DFT results

hydroxylated m-HfO2(-111) with terminal and bridging OH coverages of 2.3 and 2.3 nm⁻², O atom (in C6H14O2Ti; bonded to C and Ti, and to Hf of the surface) of the adsorbed product of the step O-H* + O-Ti(OiPr)3* → (O)2Ti(OiPr)2* + iPrOH (earlier: Ti(OiPr)4 binds at O-H and loses OiPr as iPrOH), coverage 0.76 per nm² | PBEsol ΔSCF on r2SCAN+rVV10 geometries (remark: not checked against measurements; the product may have lower forms) | O 1s CLS relative to the O bonded to C and Ti in gas-phase titanium(IV) isopropoxide, Ti(OiPr)4 -0.40 eV
amorphous In-Ga-Zn oxide (In:Ga:Zn = 1:3:2), random atom, defect-free | r2SCAN ΔSCF (remark: not checked against measurements; a learned potential made the glass) | relative O 1s binding energy (O mean in the defect-free film set to zero), mean across the 4 sites with 1 Ga + 2 Zn coordination -0.29 eV | relative O 1s binding energy (O mean in the defect-free film set to zero), mean across the 3 sites with 1 Ga + 3 Zn coordination -0.22 eV | relative O 1s binding energy (O mean in the defect-free film set to zero), mean across the 4 sites with 2 In + 1 Ga coordination -0.51 eV | relative O 1s binding energy (O mean in the defect-free film set to zero), mean across the 7 sites with 1 In + 2 Ga coordination 0.12 eV | mean O 1s core-level binding-energy shift over the 5 sites bonded to 1 In, 1 Ga and 1 Zn (relative to the O mean in the defect-free film) -0.38 eV | relative O 1s binding energy (O mean in the defect-free film set to zero), mean across the 3 sites with 1 In + 3 Zn coordination -0.39 eV
amorphous Al2O3 between W(110) electrodes with 6.2 more O per nm², O atom (bonded to 2 Al at 1.84 to 1.88 Å and 2 W at 2.14 to 2.23 Å; 2.8 Å from the defect's centre; 1.7 Å into the amorphous Al2O3 from the electrode's outer plane) at H on O's site (1.5 Å into the amorphous Al2O3 from the electrode's outer plane) in a stack | LAK ΔSCF on r2SCAN geometries (remark: atoms' shifts narrowly missed their lab check; one small model of the interface; the stack has a lower, rebuilt form; includes a wider rearrangement of the stack; atoms move off their sites) | O 1s core-level shift (CLS) referenced to the same atom in the defect-free cell 0.75 eV
amorphous In-Ga-Zn-O (In:Ga:Zn = 2:1:3), O atom (neighbours Zn at 1.98 Å (which has 4 O), In at 2.05 Å (4 O), In at 2.22 Å (6 O); 2.28 Å from the defect) at an O vacancy (charge +2; the missing O was bonded to 3 In and 1 Zn; nearest metals Zn at 2.1 Å, In at 2.2 Å, In at 2.4 Å, In at 2.6 Å and In at 3.5 Å) | HSE06 ΔSCF on r2SCAN geometries (remark: not checked against measurements; a learned potential made the glass; includes a lasting rearrangement of the glass; without the cell's charged background, about 0.2 eV higher per unit of positive charge) | O 1s core-level binding energy shift relative to the O average in the defect-free film 0.42 eV
amorphous In-Ga oxide (In:Ga = 1:5), O atom (neighbours Ga at 1.87 Å (which has 4 O), Ga at 1.88 Å (5 O), Ga at 1.90 Å (3 O); 2.64 Å from the defect) at interstitial H (charge -1; as H on metal; nearest metals Ga at 1.5 Å, Ga at 3.0 Å, Ga at 3.0 Å, Ga at 3.2 Å and Ga at 3.3 Å) | HSE06 ΔSCF on r2SCAN geometries (remark: not checked against measurements; a learned potential made the glass; usually not the lowest form at this charge; without the cell's charged background, about 0.2 eV higher per unit of positive charge) | O 1s core-level binding energy shift relative to the O average in the defect-free film 0.09 eV
amorphous HfO2 on amorphous In2O3, O atom (bonded to 1 H at 0.97 Å and 2 In at 2.10 to 2.22 Å; bonded to the added H; 3.0 Å into the amorphous In2O3 from the interface) at Al on In's site with added H (charge +1; 3.5 Å into the amorphous In2O3 from the interface) in a stack | PBEsol ΔSCF on HSE06 geometries (remark: atoms' shifts narrowly missed their lab check; one small model of the interface; includes a wider rearrangement of the stack) | ΔBE(O 1s) vs. the interior mean of defect-free amorphous In2O3 1.20 eV | initial-state part of ΔE_B(O 1s) w.r.t. the mean E_B of interior sites in amorphous In2O3 with the defect absent 0.35 eV | final-state contribution to the O 1s core-level shift relative to the mean line inside defect-free amorphous In2O3 0.85 eV
a-ZrO2/a-Al2O3 stack, O atom (bonded to 3 Al at 1.73 to 1.83 Å; 4.3 Å from the defect's centre; 3.1 Å into the amorphous Al2O3 from the interface) at an O vacancy (charge 0; 0.5 Å into the amorphous Al2O3 from the interface) in a stack | HSE06 ΔSCF (remark: atoms' shifts narrowly missed their lab check; one small model of the interface) | O 1s core-level shift (CLS) referenced to the same atom in the defect-free cell 0.01 eV
amorphous SiO2 on amorphous InGaZnO4 (model 2), O atom (bonded to 2 Ga at 1.84 to 1.86 Å and 1 Zn at 2.06 Å; 2.6 Å from the defect's centre; 3.3 Å into the amorphous InGaZnO4 from the interface) at an O vacancy with 2 N in place of 2 O beside it (charge +5; spin moment 1 μB; 4.0 Å into the amorphous InGaZnO4 from the interface) in a stack | HSE06 ΔSCF (remark: atoms' shifts narrowly missed their lab check; one small model of the interface; the mean of any spin-split line; includes a wider rearrangement of the stack; an unsure alignment; atoms move off their sites; the defect has rebonded away from its first site) | ΔBE(O 1s) vs. the interior mean of defect-free amorphous InGaZnO4 1.49 eV
GeO2/Ge(001) stack, O atom (bonded to 2 Ge at 1.73 to 1.75 Å with an angle of 129°; 2.7 Å from the defect's centre; 4.0 Å into the amorphous GeO2 from the interface) at an O vacancy (charge 0; 1.5 Å into the amorphous GeO2 from the interface) in a stack | PBEsol ΔSCF on HSE06 geometries (remark: atoms' shifts narrowly missed their lab check; one small model of the interface) | O 1s core-level shift (CLS) referenced to the same atom in the defect-free cell -0.49 eV | initial-state component of the O 1s CLS vs. the same atom in the defect-free cell -0.19 eV | final-state component of the O 1s CLS vs. the same atom in the defect-free cell -0.30 eV
adsorbate-free hexagonal La2O3(0001), O atom (bonded to H and C, and to La of the surface; donating an H bond to O) of intact adsorbed iPrOH, coverage 0.83 per nm² | PBEsol ΔSCF on r2SCAN+rVV10 geometries (remark: not checked against measurements; a little less sure, as it converged slowly) | core-electron binding-energy shift of O 1s relative to O bonded to H and C in isopropanol vapour -1.84 eV
monoclinic HfO2(010) sandwiched between Mo(110) electrodes with 5.6 additional O atoms/nm², O atom (bonded to 3 Hf at 2.09 to 2.16 Å and 1 Ti at 2.32 Å; bonded to the added Ti; 4.3 Å into the monoclinic HfO2(010) from the electrode's outer plane) at Ti on Hf's site (3.2 Å into the monoclinic HfO2(010) from the electrode's outer plane) in a stack | LAK ΔSCF on r2SCAN geometries (remark: atoms' shifts narrowly missed their lab check; one small model of the interface) | O 1s core-level shift (CLS) referenced to the same atom in the defect-free cell -0.30 eV
amorphous Ga2O3, O atom (neighbours Ga at 1.83 Å (which has 4 O), Ga at 1.86 Å (4 O), Ga at 1.92 Å (5 O)), defect-free, quenched sample 5 | HSE06 ΔSCF on r2SCAN geometries (remark: not checked against measurements; a learned potential made the glass) | O 1s core-level binding energy shift relative to the O average in the defect-free film 0.31 eV
amorphous In-Ga-Zn-O (In:Ga:Zn = 3:2:1), O atom (neighbours Ga at 1.80 Å (which has 4 O), In at 2.15 Å (6 O), In at 2.22 Å (6 O); 2.6 Å from the defect) at an O vacancy (charge 0; the missing O was bonded to 1 In, 2 Ga and 1 Zn; nearest metals Ga at 1.8 Å, In at 1.8 Å, Zn at 2.5 Å, Ga at 2.5 Å and Ga at 3.5 Å) | r2SCAN ΔSCF (remark: not checked against measurements; a learned potential made the glass) | O 1s core-level binding energy shift relative to the O average in the defect-free film 0.38 eV
In2O3 (amorphous), O atom (neighbours In at 2.09 Å (which has 6 O), In at 2.12 Å (6 O), In at 2.19 Å (5 O); 3.82 Å from the defect) at interstitial H (charge -1; as H on metal; nearest metals In at 1.9 Å, In at 2.1 Å, In at 2.9 Å, In at 3.3 Å and In at 3.4 Å) | HSE06 ΔSCF on r2SCAN geometries (remark: not checked against measurements; a learned potential made the glass; usually not the lowest form at this charge; without the cell's charged background, about 0.2 eV higher per unit of positive charge) | O 1s core-level binding energy shift relative to the O average in the defect-free film -0.71 eV
a-In-Zn-O (cation ratio In:Zn = 1:2), O atom (neighbours Zn at 1.95 Å (which has 4 O), Zn at 1.99 Å (3 O), In at 2.11 Å (5 O), In at 2.34 Å (6 O); 2.7 Å from the defect) at an O vacancy holding two H (charge 0; as two H on metals; the missing O was bonded to 1 In and 3 Zn; nearest metals Zn at 1.9 Å, Zn at 2.0 Å, In at 2.1 Å, Zn at 2.7 Å and Zn at 2.9 Å) | HSE06 ΔSCF on r2SCAN geometries (remark: not checked against measurements; a learned potential made the glass) | O 1s core-level binding energy shift relative to the O average in the defect-free film 0.64 eV
amorphous In-Ga-Zn-O (In:Ga:Zn = 1:4:1), O atom (neighbours Ga at 1.80 Å (which has 3 O), Ga at 1.95 Å (5 O), Zn at 1.95 Å (4 O); 2.7 Å from the defect) at an O vacancy (charge +2; the missing O was bonded to 1 In, 1 Ga and 1 Zn; nearest metals Ga at 2.4 Å, Zn at 2.6 Å, In at 2.6 Å, Ga at 2.8 Å and Ga at 2.9 Å) | HSE06 ΔSCF on r2SCAN geometries (remark: not checked against measurements; a learned potential made the glass; without the cell's charged background, about 0.2 eV higher per unit of positive charge) | O 1s core-level binding energy shift relative to the O average in the defect-free film 0.87 eV
amorphous Ga-Zn oxide (Ga:Zn = 1:5), O atom (of those within 4 Å) whose 1s level changes most at interstitial H (charge -1) | r2SCAN ΔSCF (remark: not checked against measurements; a learned potential made the glass; without the cell's charged background, about 0.2 eV higher per unit of positive charge; some sites include a lasting rearrangement of the glass; most sites probably have a lower form) | site-averaged O 1s CLS (27 sites, site BE minus mean O BE in the defect-free film) -0.32 eV | lowest of 27 site-resolved oxygen 1s binding-energy shifts, with the oxygen mean in the defect-free film taken as zero -1.03 eV | maximum ΔE_B(O 1s) over 27 sites, referenced to the mean for O in the defect-free film 0.73 eV | relative O 1s binding energy (O mean in the defect-free film set to zero), mean across the 7 sites with 1 Ga + 3 Zn coordination 0.12 eV | average O 1s binding energy shift of the 6 O atoms coordinated by 3 Zn, with respect to the O average in the defect-free film -0.78 eV | average O 1s binding energy shift of the 9 O atoms coordinated by 4 Zn, with respect to the O average in the defect-free film -0.46 eV
cubic Sc2O3 (No. 206), Zr_{Sc}-V_{O} associate, charge +1, on the Sc site with 6 O at 2.08 to 2.16 Å, atom: O with 1 Zr at 2.09 Å and 3 Sc at 2.12 to 2.18 Å, 2.1 Å from the defect | PBEsol ΔSCF on r2SCAN geometries (remark: such values missed their lab check) | ΔE_B(O 1s) relative to the perfect crystal 0.49 eV
HfO2 on Si(001) with an interfacial SiO2 layer, O atom (bonded to 3 Hf at 2.04 to 2.16 Å; 2.2 Å from the defect's centre; 4.5 Å into the amorphous HfO2 from the SiO2/HfO2 interface nearest the channel's lower face) at an O vacancy (charge 0; 4.5 Å into the amorphous HfO2 from the SiO2/HfO2 interface nearest the channel's upper face) in a stack | HSE06 ΔSCF (remark: atoms' shifts narrowly missed their lab check; one small model of the interface) | O 1s core-level shift (CLS) referenced to the same atom in the defect-free cell -0.09 eV
hydroxylated anatase TiO2(001) surface (4.7 terminal OH/nm²), O atom (bonded to Mo) of intact adsorbed MoOCl4, coverage 0.78 per nm² | r2SCAN ΔSCF on r2SCAN+rVV10 geometries (remark: not checked against measurements; the real surface's full reconstruction is left out; less sure, as electrons probably drifted into a level that the hole pulls down) | O 1s binding energy shift relative to O bonded to Mo in gas-phase MoOCl4 -1.62 eV | final-state relaxation contribution to the O 1s chemical shift from oxygen bonded to molybdenum in the free MoOCl4 molecule -1.26 eV
a-In-Ga-O (cation ratio In:Ga = 1:2), O atom (neighbours Ga at 1.86 Å (which has 4 O), Ga at 1.87 Å (4 O), In at 2.10 Å (4 O)), defect-free, quenched sample 7 | HSE06 ΔSCF on r2SCAN geometries (remark: not checked against measurements; a learned potential made the glass) | O 1s core-level binding energy shift relative to the O average in the defect-free film 0.09 eV
a-HfO2/a-InGaZn4O7 stack, O atom (bonded to 1 H at 0.98 Å, 1 Zn at 1.95 Å and 1 Hf at 2.15 Å; bonded to the added H; 0.2 Å into the amorphous HfO2 from the interface) at an O vacancy with added H (charge +3; 1.0 Å into the amorphous HfO2 from the interface) in a stack | HSE06 ΔSCF (remark: atoms' shifts narrowly missed their lab check; one small model of the interface; includes a wider rearrangement of the stack; atoms move off their sites; the passivant doesn't stay bonded at the defect) | ΔBE(O 1s) vs. the interior mean of defect-free amorphous HfO2 2.23 eV
wurtzite BeO, Li_{Be}-V_{O} associate, charge +1, atom: O with 3 Be at 1.58 to 1.60 Å and 1 Li at 1.77 Å, 1.8 Å from the defect | PBEsol ΔSCF on r2SCAN geometries (remark: such values missed their lab check) | ΔE_B(O 1s) relative to the perfect crystal -0.35 eV
a-Ga-Zn-O (cation ratio Ga:Zn = 1:1), O atom (of a hydroxyl; neighbours Zn at 2.06 Å (which has 5 O), Zn at 2.08 Å (4 O), Ga at 2.09 Å (5 O); H at 0.974 Å; 0.97 Å from the defect) at interstitial H (charge -1; as a hydroxyl; nearest metals Zn at 2.5 Å, Ga at 2.6 Å, Ga at 2.6 Å, Zn at 2.7 Å and Zn at 2.9 Å) | r2SCAN ΔSCF (remark: a learned potential made the glass; metals trap two of the electrons; without the cell's charged background, about 0.2 eV higher per unit of positive charge) | O 1s core-level binding energy shift relative to the O average in the defect-free film 0.73 eV
a-HfO2/a-SiO2 stack, added O atom (bonded to 1 O at 1.45 Å and 1 Si at 1.67 Å with an angle of 106°; 2.2 Å into the amorphous SiO2 from the interface) at interstitial O (charge 0; 2.2 Å into the amorphous SiO2 from the interface) in a stack | HSE06 ΔSCF (remark: atoms' shifts narrowly missed their lab check; one small model of the interface; includes this model's interface dipole) | ΔBE(O 1s) vs. the interior mean of defect-free amorphous HfO2 3.17 eV
α-cristobalite SiO2(101) surface with 4.9 single silanol groups per nm², O atom (in C6H18N3O3Zr; bonded to 2 O; accepting an H bond from O) of the adsorbed product of the step O-Zr(NMe2)3* + O3 → O-Zr(NMe2)2(NMeCH2-OOOH)* (earlier: Zr(NMe2)4 binds at O-H and loses NMe2 as HNMe2), coverage 0.61 per nm² | PBEsol ΔSCF on r2SCAN+rVV10 geometries (remark: not checked against measurements; the product may have lower forms; less sure, as electrons probably drifted into a level that the hole pulls down) | O 1s core-level shift relative to O bonded to 2 O in gas-phase O3 -6.54 eV
InGaZnO4 (amorphous, quench rate = 3 K/ps), O atom (neighbours Ga at 1.82 Å (which has 4 O), Zn at 1.94 Å (4 O), In at 2.07 Å (5 O)), defect-free, quenched sample 6 | r2SCAN ΔSCF (remark: not checked against measurements; a learned potential made the glass) | O 1s core-level binding energy shift relative to the O average in the defect-free film -0.09 eV
hydroxylated α-Al2O3(0001), with 15.3 bridging OH per nm², O atom (in a molecule with no bond to the surface; bonded to C; one of 6 alike) of intact adsorbed dicobalt hexacarbonyl tert-butylacetylene, coverage 0.73 per nm² | PBEsol ΔSCF on r2SCAN+rVV10 geometries (remark: not checked against measurements; less sure, as electrons probably drifted into a level that the hole pulls down) | core-level O 1s binding-energy shift (relative to O bonded to C in gaseous CCTBA) -0.97 eV
a-HfO2/a-Al2O3 stack, O atom (bonded to 2 Al at 1.77 to 1.78 Å and 1 Hf at 2.04 Å; 3.7 Å from the defect's centre; 1.0 Å into the amorphous Al2O3 from the interface) at interstitial H (charge +1; 0.7 Å into the amorphous HfO2 from the interface) in a stack | HSE06 ΔSCF (remark: atoms' shifts narrowly missed their lab check; one small model of the interface; includes a wider rearrangement of the stack) | O 1s core-level shift (CLS) referenced to the same atom in the defect-free cell 0.10 eV
amorphous Al2O3 on amorphous InGa3Zn2O8, O atom (bonded to 1 Al at 1.78 Å, 1 Ga at 1.88 Å and 1 In at 2.23 Å; 2.0 Å from the defect's centre; 0.5 Å into the amorphous InGa3Zn2O8 from the interface) at an O vacancy (charge 0; 0.2 Å into the amorphous InGa3Zn2O8 from the interface) in a stack | PBEsol ΔSCF on HSE06 geometries (remark: atoms' shifts narrowly missed their lab check; one small model of the interface) | O 1s core-level shift (CLS) referenced to the same atom in the defect-free cell -0.48 eV | initial-state component of the O 1s CLS vs. the same atom in the defect-free cell -0.51 eV | final-state component of the O 1s CLS vs. the same atom in the defect-free cell 0.03 eV
m-ZrO2, Ge_{Zr}-Ta_{Zr} associate, charge -1, atom: O with 1 Ta at 2.07 Å and 2 Zr at 2.15 to 2.17 Å, 2.1 Å from the defect | HSE06 ΔSCF on r2SCAN geometries (remark: such values missed their lab check) | O 1s XPS chemical shift vs. the equivalent site in the defect-free crystal -0.62 eV | O 1s core-level binding energy shift relative to the average over O sites in the perfect crystal -0.37 eV
a-Al2O3/a-SiO2 stack, O atom (bonded to 3 Al at 1.76 to 1.81 Å; 3.2 Å from the defect's centre; 0.3 Å into the amorphous Al2O3 from the interface) at interstitial H (charge +1; 1.5 Å into the amorphous SiO2 from the interface) in a stack | r2SCAN ΔSCF on HSE06 geometries (remark: atoms' shifts narrowly missed their lab check; one small model of the interface; includes a wider rearrangement of the stack; not converged with the cell's size) | O 1s core-level shift (CLS) referenced to the same atom in the defect-free cell 0.11 eV